{"formula": "Li2PuBr6", "sg": "P-31m", "xc": "r2SCAN+rVV10", "electron band mass [m_0]": 20.00}
{"formula": "Ni3PaO6", "sg": "R3", "xc": "r2SCAN+U", "electron band mass [m_0]": 1.50}
{"formula": "RuO(PO4)", "sg": "C2/c", "xc": "r²SCAN", "electron band mass [m_0]": 1.70}
{"formula": "NaPu2Cl6", "sg": "P42/mnm", "xc": "r2SCAN+rVV10", "electron band mass [m_0]": 37.00}
{"formula": "Cs2WOCl5", "sg": "I4mm", "xc": "r2SCAN+U+rVV10", "electron band mass [m_0]": 6.40}
{"formula": "C4H3BrN2", "sg": "P2_1/c", "xc": "r2SCAN+rVV10", "electron band mass [m_0]": 4.40}
{"formula": "Rb2LiLuF6", "sg": "Fm-3m", "xc": "r²SCAN", "electron band mass [m_0]": 0.51}
{"formula": "CuFeI4", "sg": "I-4", "xc": "r2SCAN+U+rVV10", "electron band mass [m_0]": 4.70}
{"formula": "K4SrBr6", "sg": "R-3c", "xc": "r2SCAN+rVV10", "electron band mass [m_0]": 0.38}
{"formula": "K2NpPuTe4", "sg": "P2/m", "xc": "r2SCAN+rVV10", "electron band mass [m_0]": 6.50}
{"formula": "C12H10Cl3NO3S", "sg": "P2_1/m", "xc": "r2SCAN+rVV10", "electron band mass [m_0]": 9.60}
{"formula": "Ag5Cl2F3", "sg": "C2/m", "xc": "r²SCAN", "electron band mass [m_0]": 0.35}